DFT results

TASK run on N_i near the SiO2/Si3N4 interface, 3.1 Å deep in a-Si3N4 from interface 1, 1 N + 2 Si bonded in charge state +1, 3 Si bonded in charge state -3 (remark: one site in one model; the same calculation in HSE06 missed its lab check) finished: Fermi level above the amorphous Si3N4 VBM at which charge states 0 and -1 have equal formation energy = 1.05 eV, Fermi level above the amorphous Si3N4 VBM at which charge states -1 and -3 have equal formation energy = 2.57 eV